Simulation summary

DFT (PBEsol) predicts that trigonal AlPbP [P3m1] (remark: without LO-TO splitting) has a top zone-centre optical mode of 455 1/cm.
SevenNet-l3i5 (machine-learned potential) gives tetragonal V3Cr [P4/mmm] (remark: without LO-TO splitting) a top zone-centre optical mode of 262 1/cm.
GFN1-xTB (tight binding) gives monoclinic Ag2PbI4 [C2/m] (remark: doubtful: it relaxed to a cell whose proportions differ from the given one's by over 8%; without LO-TO splitting) a top zone-centre optical mode of 171 1/cm.
MACE-MPA-0 (machine-learned potential) gives tetragonal LaPdGeN [P4/nmm] (remark: without LO-TO splitting) a top zone-centre optical mode of 522 1/cm.
DFT (PBEsol) gives orthorhombic Ba3SrHf4O12 [Amm2] (+3.6% biaxial strain in the (001) plane) (remark: without LO-TO splitting) a top zone-centre optical mode of 786 1/cm.
r2SCAN+D3(BJ) gives rhombohedral PbBrI [R-3m] (at 3 GPa) (remark: without LO-TO splitting) a top zone-centre optical mode of 154 1/cm.
r2SCAN meta-GGA gives cubic K2SnH6 [Fm-3m] (remark: without LO-TO splitting) a top zone-centre optical mode of 1592 1/cm.
DFT (PBEsol) gives tetragonal CsKOsO4 [I-4] (on the lattice of CsRbOsO4) (remark: without LO-TO splitting) a top zone-centre optical mode of 880 1/cm.
DFT (PBEsol) gives In2Ti2O7 [C2/m] (-2% biaxial strain in the (001) plane) (remark: without LO-TO splitting) a top zone-centre optical mode of 889 1/cm.
MACE-MPA-0 (machine-learned potential) gives orthorhombic WV3N4 [Pmm2] (remark: without LO-TO splitting) a top zone-centre optical mode of 451 1/cm.
r2SCAN meta-GGA gives NiZn8 [I4/mmm] (remark: without LO-TO splitting) a top zone-centre optical mode of 193 1/cm.
DFT-LDA gives TiGe3 [I4/mmm] (remark: without LO-TO splitting) a top zone-centre optical mode of 221 1/cm.